DFT results

AuGaO4Zn2 (space group R3m, No. 160) by r2SCAN meta-GGA -> calculated band gap 0.09 eV